DFT results

formula  space group  case  method  (0/−1) level relative to the valence band maximum [eV]  (0/−1) level's depth below the conduction band minimum [eV]  experimental value
wurtzite gallium nitride  P63mc, No. 186  Li_{Ga} center, net spin 2 μB at charge 0 and 1 μB at charge -1  HSE06  0.60  2.62  GaN (P63mc): defect level above the valence band 0.75 eV (for Li, acceptor); GaN (wurtzite, P63mc): defect level above the valence band 0.75 eV (for Li, acceptor, Ga site)
β-Ga2O3  C2/m  Mn on Ga's site, on the Ga site with 6 O neighbours at a mean 2.00 Å, net spin 4 μB at charge 0 and 5 μB at charge -1  HSE06  3.39  0.82  -